Calculated properties

PET-MAD-S 1.6 (machine-learned potential) run on BaCu2Al [Pmmn], (010) surface, 3.5 Å film finished: γ_surf = 1.07 J/m^2